r2SCAN predicts that a Sn-on-Ge substitution (Sn_Ge) in YMgGe (No. 139) (1/10 substitution) has a substitution energy of 0.38 eV.
PBEsol predicts that a N-on-C substitution (N_C) (next to 6 Zr) in ordered Hf0.5Zr1.5C (No. 164) (1/12 substitution) has a substitution energy of -2.19 eV.
PET-OMat-S (machine-learned potential) predicts that Hg substituting for Ag in AgBiF5 (C2/c) (1 in 4) has a substitution energy of -0.57 eV.
HSE06 predicts that a Sn-on-Mg substitution (Sn_Mg) in hexagonal magnesium diboride (1/24 substitution) (remark: doubtful: it includes the strain energy of another functional's geometry) has a substitution energy of 2.11 eV.
r2SCAN+D3(BJ) gives a Br-on-Te substitution (Br_Te) (site 2 of 2) in Pt3Se4Te2 (No. 146) (1/8 substitution) a substitution energy of 0.57 eV.
PBEsol predicts that a W-on-vanadium substitution (W_V) (site 1 of 2) in Mo5V3 (No. 123) (1/12 substitution) has a substitution energy of 0.22 eV.
BLYP gives a Ga-on-Co substitution (Ga_Co) in HfCo2Si2 (No. 139) (1/10 substitution) (remark: doubtful: it includes the strain energy of another functional's geometry) a substitution energy of 2.20 eV.
r2SCAN gives a Pd-on-Ca substitution (Pd_Ca) in dicalcium aluminate (Ca2Al2O5) (No. 46) (1/8 substitution) a substitution energy of 7.17 eV.
rSCAN predicts that a Sb-on-Ta substitution (Sb_Ta) in TaLaBa2O6 (No. 148) (1/4 substitution) (remark: doubtful: it includes the strain energy of another functional's geometry) has a substitution energy of 4.92 eV.
PBEsol predicts that a Sr-on-La substitution (Sr_La) (next to 3 Rh) in CoRh3La8 (No. 166) (1/16 substitution) has a substitution energy of 0.49 eV.
HSE06 gives Na substituting for Ti in TiPd2 (I4/mmm) (1 in 9) a substitution energy of 2.99 eV.
MACE-MPA-0 (machine-learned potential) gives Ga substituting for Si (next to 5 Ni, 2 Pd and 2 Pt) in PtPd2Ni5Si4 (Pm) (1 in 8) a substitution energy of 0.39 eV.
r2SCAN+D3(BJ) gives a Hg-on-Ag substitution (Hg_Ag) (site 1 of 3) in Ag3CsF6 (No. 1) (1/9 substitution) (remark: doubtful: it includes the strain energy of another functional's geometry) a substitution energy of -0.75 eV.
r2SCAN predicts that an Al-on-Ge substitution (Al_Ge) in PdHf2Ge2 (No. 127) (1/12 substitution) has a substitution energy of 0.08 eV.
rev-vdW-DF2 predicts that a Br-on-S substitution (Br_S) in HfSTe (No. 11) (1/8 substitution) has a substitution energy of 0.65 eV.
HSE06 gives a Ge-on-Sn substitution (Ge_Sn) in SnMgCa (No. 129) (1/8 substitution) (remark: doubtful: it includes the strain energy of another functional's geometry) a substitution energy of 0.12 eV.